First-principles data

| formula | symmetry | theory | mean distance between the sulfur site and the 6 closest atoms [Å] |
|---|---|---|---|
| Sn3Ge4S7 | C2/m | PBE | 2.810 |
| SnGeS2 | Cm | PBEsol | 2.785 |